DFT results

With r²SCAN, we obtain for F solute at the fcc Al Σ3 (111)[1-10] STGB (coherent twin) (replacing Al, 1.21 solute atoms per nm²) (remark: the solute's site lies off the boundary plane) a closest F-Al approach of 1.94 Å and a solute-induced expansion normal to the boundary (relative to the clean boundary) of 0.05 Å.